{"formula": "gaseous WPhF5", "case": "name: pentafluoro(phenyl)tungsten", "xc": "ωB97X-D3(BJ)", "widest F–W–F angle [°]": 170}